SCAN+rVV10 predicts that the (101) surface of scheelite-type BiF₄Li (14.3 Å film) has an electron affinity (EA) of 2.0 eV.

r2SCAN predicts that the (001) surface of AuAg2Sn4 [C2/m] (16.6 Å film) has an E_surf of 0.6 J/m².